Al5Si (P31m) was studied in HSE06, where its density of states within about 0.4 eV of the Fermi energy equals 0.382 states/eV per atom.
Sn at the Al position (Sn_Al) (site 2 of 2) in D022 NbAl3 (sublattice concentration 1/27) was studied in LDA, where its density of states within about 0.4 eV of the Fermi energy equals 0.186 states/eV per atom.
Ca at the Y position (Ca_Y) in YZrCo2 (#123) (sublattice concentration 1/8) was studied in r2SCAN, where its density of states within about 0.4 eV of the Fermi energy equals 0.471 states/eV per atom, its spin polarisation in the vicinity of the Fermi level equals 30.36 %, its M_tot per cell equals 9.983 μB and its maximum local spin moment equals 1.358 μB.
Co substituting for V in Zr3VN4 (R-3m) (1 in 4) was studied in r2SCAN, where its density of states within about 0.4 eV of the Fermi energy equals 0.360 states/eV per atom, its spin polarisation in the vicinity of the Fermi level equals 21.29 %, its M_tot per cell equals 9.178 μB and its maximum local spin moment equals 2.238 μB.
The neutral Pd vacancy (V_Pd) in Sc4CoPd2Zn (#166) (32 atoms per supercell) was studied in HSE06, where its density of states within about 0.4 eV of the Fermi energy equals 0.455 states/eV per atom.
Rh at the Co position (Rh_Co) (8-fold site) in Co3Cu2Al8 (#65) (sublattice concentration 1/6) was studied in r2SCAN, where its density of states within about 0.4 eV of the Fermi energy equals 0.334 states/eV per atom.
Au at the Ag position (Au_Ag) in La2AgCu (#31) (sublattice concentration 1/8) was studied in HSE06, where its density of states within about 0.4 eV of the Fermi energy equals 0.696 states/eV per atom.
Within r2SCAN, Ni at the Co position (Ni_Co) (next to 6 Co, 3 Rh and 3 Ru) in Ru5Rh3Co4 (#156) (with 6.25% nickel) is found to have a density of states within about 0.4 eV of the Fermi energy of 0.963 states/eV per atom, a spin polarisation in the vicinity of the Fermi level of -15.50 %, a M_tot per cell of 28.35 μB and a maximum local spin moment of 1.975 μB.
Within HSE06, W substituting for Cr in CrPt2Ni (P4/mmm) (12.5% W) is found to have a density of states within about 0.4 eV of the Fermi energy of 0.411 states/eV per atom, a spin polarisation in the vicinity of the Fermi level of 35.12 %, a M_tot per cell of 33.67 μB and a maximum local spin moment of 3.518 μB.
Within r2SCAN, the neutral Ag vacancy (V_Ag) (site 3 of 3) in Ca2Ag4ZnGa3 (#115) (30 atoms per supercell) is found to have a density of states within about 0.4 eV of the Fermi energy of 0.446 states/eV per atom.
Lu at the Pt position (Lu_Pt) (next to 10 Pt and 2 Ti) in TiPt8 (#139) (sublattice concentration 1/24) was studied in PBEsol, where its density of states within about 0.4 eV of the Fermi energy equals 0.713 states/eV per atom.
Within rMS-RPBEl, Y substituting for La in La2IrRh3Ga4 (C222) (1 in 6) is found to have a density of states within about 0.4 eV of the Fermi energy of 0.482 states/eV per atom.
Within OFR2, Au32Al15Ge (#139) is found to have a density of states within about 0.4 eV of the Fermi energy of 0.248 states/eV per atom.
Within PBEsol, Mg8Ag6AlGa (I4/mmm) is found to have a density of states within about 0.4 eV of the Fermi energy of 0.300 states/eV per atom and a maximum zone-centre vibrational frequency of the computational cell of 281.2 cm-1.
Within WC, K2CoF6 (#225) is found to have a density of states within about 0.4 eV of the Fermi energy of 0.473 states/eV per atom, a spin polarisation in the vicinity of the Fermi level of -95.21 % and a maximum local spin moment of 0.789 μB.
WMo2Pt (#38) was studied in optB88-vdW, where its density of states within about 0.4 eV of the Fermi energy equals 0.847 states/eV per atom.
Within r2SCAN, a neutral Zn-on-Te antisite in Y6ZnTe2 (P-62m) (27-atom cell) is found to have a density of states within about 0.4 eV of the Fermi energy of 1.197 states/eV per atom.
Within SCAN, W at the Ta position (W_Ta) (site 1 of 2) in ZrTa3C4 (#12) (with 16.7% tungsten) is found to have a density of states within about 0.4 eV of the Fermi energy of 0.309 states/eV per atom.
Within PBEsol, C at the N position (C_N) in Y2InN (#166) (sublattice concentration 1/7) is found to have a density of states within about 0.4 eV of the Fermi energy of 0.593 states/eV per atom.
Within HSE12, the neutral La vacancy (V_La) (7-fold site) in La3Pt3Ge (#2) (28 atoms per supercell) is found to have a density of states within about 0.4 eV of the Fermi energy of 0.505 states/eV per atom.
Within PBEsol, Al at the Ga position (Al_Ga) in Zr2PdGa (#123) (with 12.5% aluminum) is found to have a density of states within about 0.4 eV of the Fermi energy of 0.739 states/eV per atom.
As measured, Fe3Ga (Fm-3m) has an ordered moment of 2.18 μB (for Fe, 298 K, site D). Within r2SCAN, D03 Fe3Ga (Fm-3m) is found to have a density of states within about 0.4 eV of the Fermi energy of 0.746 states/eV per atom, a spin polarisation in the vicinity of the Fermi level of -55.65 % and a maximum local spin moment of 2.719 μB.
Cl at the Te position (Cl_Te) (6-fold site) in Nb3Te4 (#176) (sublattice concentration 1/16) was studied in HSE06, where its density of states within about 0.4 eV of the Fermi energy equals 0.276 states/eV per atom.
The neutral Zr vacancy (V_Zr) in Zr2RuGa3 (#194) (36 atoms per supercell) was studied in HSE06, where its density of states within about 0.4 eV of the Fermi energy equals 0.412 states/eV per atom.
Within r2SCAN+rVV10, AuSb2S2 (#2) is found to have a density of states within about 0.4 eV of the Fermi energy of 0.196 states/eV per atom.
A neutral O self-interstitial (O_i) in Mg2FeO4 (#70) (28 atoms per supercell) was studied in r2SCAN, where its density of states within about 0.4 eV of the Fermi energy equals 0.319 states/eV per atom, its spin polarisation in the vicinity of the Fermi level equals 99.77 %, its M_tot per cell equals 16 μB and its maximum local spin moment equals 3.491 μB.
Within BEEF-vdW, TiFe4Zn (#216) (remark: doubtful) is found to have a density of states within about 0.4 eV of the Fermi energy of 0.842 states/eV per atom, a spin polarisation in the vicinity of the Fermi level of -15.23 % and a maximum local spin moment of 1.839 μB.
Ir at the Rh position (Ir_Rh) (next to 1 P) in ordered RhNiAs0.5P0.5 (#99) (sublattice concentration 1/8) was studied in PBEsol, where its density of states within about 0.4 eV of the Fermi energy equals 0.237 states/eV per atom.
Hg substituting for In (site 1 of 2) in Pd12CuIn3 (P4/mmm) (1 in 6) was studied in r2SCAN, where its density of states within about 0.4 eV of the Fermi energy equals 0.775 states/eV per atom.
Within LDA, ZrNi3Ge2 (#194) is found to have a density of states within about 0.4 eV of the Fermi energy of 0.640 states/eV per atom.
Fe at the Ru position (Fe_Ru) in Sc3Ru2Co (#12) (sublattice concentration 1/8) was studied in optPBE-vdW, where its density of states within about 0.4 eV of the Fermi energy equals 0.785 states/eV per atom, its spin polarisation in the vicinity of the Fermi level equals -22.14 %, its M_tot per cell equals 2.545 μB and its maximum local spin moment equals 2.259 μB.
Within TASK, Ca at the Ta position (Ca_Ta) in TaMoN (#129) (sublattice concentration 1/8) is found to have a density of states within about 0.4 eV of the Fermi energy of 0.230 states/eV per atom.